First-principles data

silicon barium zirconium oxynitride glass (Ba/(Si+Ba+Zr) = 0.27, Zr/(Si+Ba+Zr) = 0.1, N/(N+O) = 0.22) | r2SCAN+rVV10 (remark: a learned potential made the glass) | mass density (ρ): 3.793 g/cm3 | modulus of elasticity: 74.8 GPa | average cation coordination number: 5.13 | mean nearest-neighbour bond distance: 2.185 Å | ΔE_form: -2.70 eV per atom
La₀.₇₃Ba₀.₁₇Hf₀.₁O₁.₄₇ glass | r2SCAN+rVV10 (remark: a learned potential made the glass) | mass density (ρ): 6.311 g/cm3 | modulus of elasticity: 72.2 GPa | average cation coordination number: 6.27 | mean nearest-neighbour bond distance: 2.473 Å | ΔE_form: -3.56 eV per atom
Ge₀.₃₇As₀.₂₈Sb₀.₀₅Te₀.₃ glass | r2SCAN with HSE06's shift (remark: a learned potential made the glass; this method failed a lab check: Tauc gap, between like materials) | calculated band gap energy by the Tauc method: 0.447 eV
amorphous Zr66Ti14Si12Al8 oxide | r2SCAN+rVV10 (remark: a learned potential made the glass) | mass density (ρ): 4.711 g/cm3 | modulus of elasticity: 131 GPa | average cation coordination number: 5.94 | mean nearest-neighbour bond distance: 2.046 Å | ΔE_form: -3.49 eV per atom
Ge₀.₃₄As₀.₃Te₀.₃₆ glass | r2SCAN with HSE06's shift (remark: a learned potential made the glass; this method failed a lab check: Tauc gap, between like materials) | calculated band gap energy by the Tauc method: 0.560 eV
silicon-hydrogen glass (58 at.% Si and 42 at.% H, density 2.048 g/cm³) | r2SCAN with HSE06's shift (remark: a learned potential made the glass; this method failed a lab check: refractive index) | real part of the refractive index at 633 nm: 3.409
silicon aluminum lanthanum oxynitride glass (Al/(Si+Al+La) = 0.38, La/(Si+Al+La) = 0.11, N/(N+O) = 0.41) | r2SCAN with HSE06's shift (remark: a learned potential made the glass) | real part of the refractive index at 633 nm: 1.872
Si₀.₆₉Zn₀.₃₁O₁.₆₉ glass | r2SCAN meta-GGA (remark: a learned potential made the glass) | ε_s: 6.12